DFT results

We ran DD-PBE0 on HSE06 geometries on substitutional Co on the Si site in 4H-carborundum (P63mc) (4H polytype, charge -2, spin 3/2, on the hexagonal site of Si, about C3v symmetry, nucleus: C with 4 Si at 1.87 to 1.91 Å, 4.78 Å from the atom with the most spin, mean of 3 alike) and found that its isotropic ¹³C hyperfine coupling a is 1.72 MHz, its axial ¹³C hyperfine coupling b (A∥ = a + 2b) is 0.26 MHz and its net spin on the atom (in its Voronoi cell) is 0.004 electrons.